Computed values

1. H at an interstitial site in amorphous In-Ga-Zn oxide (In:Ga:Zn = 1:3:2 at. ratio), averaged over sites: HSE06 (relaxed in HSE06) + transition-state theory with r²SCAN prefactors (remark: a learned potential made the glass; not checked against measurements; in r2SCAN it would probably ionise first at some sites) log₁₀ Γ (Γ in s⁻¹), minimum-barrier H hop between metal sites, charge -1, T = 100 °C 2.2, log₁₀ Γ (Γ in s⁻¹), minimum-barrier H hop between metal sites, charge -1, T = 250 °C 5.2, log₁₀ Γ (Γ in s⁻¹), minimum-barrier H hop between metal sites, charge -1, T = 400 °C 6.7
2. an O vacancy holding one H in amorphous In-Ga oxide (In:Ga = 3:1), mean over sites: HSE06 (relaxed in HSE06) + transition-state theory with r²SCAN prefactors (remark: a learned potential made the glass; not checked against measurements; in r2SCAN it would probably ionise first at some sites) log₁₀ Γ (Γ in s⁻¹), minimum-barrier H hop between metal sites, charge +1, T = 100 °C -8.6, log₁₀ Γ (Γ in s⁻¹), minimum-barrier H hop between metal sites, charge +1, T = 250 °C -2.4, log₁₀ Γ (Γ in s⁻¹), minimum-barrier H hop between metal sites, charge +1, T = 400 °C 1.1
3. hydrogen interstitial in low-density a-InGaZnO₄ with a density of 5.24 g cm⁻³, averaged over sites: DD-PBE0 + transition-state theory with r²SCAN prefactors (remark: a learned potential made the glass; not checked against measurements; in r2SCAN it would probably ionise first at some sites; a larger cell would probably lower r2SCAN's barrier at some sites) order of magnitude (log10) of the per-second rate of the lowest-barrier hop from H on metal to hydroxyl at 100 °C, charge -1 -2.3, order of magnitude (log10) of the per-second rate of the lowest-barrier hop from H on metal to hydroxyl at 250 °C, charge -1 2.1, order of magnitude (log10) of the per-second rate of the lowest-barrier hop from H on metal to hydroxyl at 400 °C, charge -1 4.7
4. V_O containing one H in amorphous In_4Ga_1Zn_1O_x, averaged over sites: HSE06 (relaxed in HSE06) + transition-state theory with r²SCAN prefactors (remark: a learned potential made the glass; not checked against measurements; in r2SCAN it would probably ionise first at some sites) order of magnitude (log10) of the per-second rate of the lowest-barrier hop from H on metal to hydroxyl at 100 °C, charge +1 -2.1, order of magnitude (log10) of the per-second rate of the lowest-barrier hop from H on metal to hydroxyl at 250 °C, charge +1 2.2, order of magnitude (log10) of the per-second rate of the lowest-barrier hop from H on metal to hydroxyl at 400 °C, charge +1 4.7
5. interstitial hydrogen in amorphous Ga₂O₃, averaged over sites: HSE06 + transition-state theory with r²SCAN prefactors (remark: a learned potential made the glass; not checked against measurements; in r2SCAN it would probably ionise first at some sites) log₁₀ Γ (Γ in s⁻¹), minimum-barrier H hop between metal sites, charge -1, T = 100 °C 1.3, log₁₀ Γ (Γ in s⁻¹), minimum-barrier H hop between metal sites, charge -1, T = 250 °C 4.7, log₁₀ Γ (Γ in s⁻¹), minimum-barrier H hop between metal sites, charge -1, T = 400 °C 6.6
6. an interstitial H2 molecule in amorphous In-Ga-Zn oxide (In:Ga:Zn = 1:1:4), mean over sites beside voids: HSE06 + transition-state theory with r²SCAN prefactors (remark: a learned potential made the glass; not checked against measurements) lg of the lowest-barrier H₂ → metal–H + hydroxyl rate in s⁻¹, 0 charge state, 100 °C 7.5, lg of the lowest-barrier H₂ → metal–H + hydroxyl rate in s⁻¹, 0 charge state, 250 °C 8.8, lg of the lowest-barrier H₂ → metal–H + hydroxyl rate in s⁻¹, 0 charge state, 400 °C 9.5
7. interstitial H₂ in amorphous Ga-Zn-O (Ga:Zn = 1:2), averaged over sites lining the voids: r²SCAN + transition-state theory (remark: a learned potential made the glass; not checked against measurements) lg of the lowest-barrier H₂ → metal–H + hydroxyl rate in s⁻¹, 0 charge state, 100 °C 6.0, lg of the lowest-barrier H₂ → metal–H + hydroxyl rate in s⁻¹, 0 charge state, 250 °C 7.5, lg of the lowest-barrier H₂ → metal–H + hydroxyl rate in s⁻¹, 0 charge state, 400 °C 8.4
8. an interstitial H2 molecule in amorphous In-Ga-Zn oxide (In:Ga:Zn = 2:2:1), mean over sites beside voids: DD-PBE0 + transition-state theory with r²SCAN prefactors (remark: a learned potential made the glass; not checked against measurements) lg of the lowest-barrier H₂ → metal–H + hydroxyl rate in s⁻¹, 0 charge state, 100 °C 3.4, lg of the lowest-barrier H₂ → metal–H + hydroxyl rate in s⁻¹, 0 charge state, 250 °C 5.9, lg of the lowest-barrier H₂ → metal–H + hydroxyl rate in s⁻¹, 0 charge state, 400 °C 7.2
9. interstitial H₂ molecule in amorphous In-Ga-Zn oxide (In:Ga:Zn = 3:2:1), averaged over sites lining the voids: HISS + transition-state theory with r²SCAN prefactors (remark: a learned potential made the glass; not checked against measurements) lg of the lowest-barrier H₂ → metal–H + hydroxyl rate in s⁻¹, 0 charge state, 100 °C 4.4, lg of the lowest-barrier H₂ → metal–H + hydroxyl rate in s⁻¹, 0 charge state, 250 °C 6.6, lg of the lowest-barrier H₂ → metal–H + hydroxyl rate in s⁻¹, 0 charge state, 400 °C 7.8
10. interstitial H in amorphous In-Ga oxide (In:Ga = 2:1), mean over sites: HISS + transition-state theory with r²SCAN prefactors (remark: a learned potential made the glass; not checked against measurements; only 10 of 32 sites gave a value; in r2SCAN it would probably ionise first at some sites; a larger cell would probably lower r2SCAN's barrier at most sites) order of magnitude (log10) of the per-second rate of the lowest-barrier hop from H on metal to hydroxyl at 100 °C, charge -1 -5.5, order of magnitude (log10) of the per-second rate of the lowest-barrier hop from H on metal to hydroxyl at 250 °C, charge -1 -0.1, order of magnitude (log10) of the per-second rate of the lowest-barrier hop from H on metal to hydroxyl at 400 °C, charge -1 3.0
11. H at an interstitial site in amorphous In-Ga-Zn oxide (In:Ga:Zn = 3:1:1 at. ratio), averaged over sites: DD-PBE0 + transition-state theory with r²SCAN prefactors (remark: a learned potential made the glass; not checked against measurements; in r2SCAN it would probably ionise first at some sites) log₁₀ Γ (Γ in s⁻¹), minimum-barrier H hop between metal sites, charge -1, T = 100 °C 3.0, log₁₀ Γ (Γ in s⁻¹), minimum-barrier H hop between metal sites, charge -1, T = 250 °C 5.6, log₁₀ Γ (Γ in s⁻¹), minimum-barrier H hop between metal sites, charge -1, T = 400 °C 7.3
12. an O vacancy in amorphous In-Ga-Zn oxide (In:Ga:Zn = 2:1:1), mean over sites: r²SCAN + transition-state theory (remark: a learned potential made the glass; not checked against measurements) log10 rate constant (s⁻¹) at 100 °C for the lowest-barrier vacancy migration step, q = +2 4.8, log10 rate constant (s⁻¹) at 250 °C for the lowest-barrier vacancy migration step, q = +2 7.0, log10 rate constant (s⁻¹) at 400 °C for the lowest-barrier vacancy migration step, q = +2 8.3